Calculated properties

1. tetragonal K2Ga3 (space group I4/mmm, tetragonal): HSE06 calculated least direct gap 0.87 eV, calculated band gap with spin-orbit coupling 0.71 eV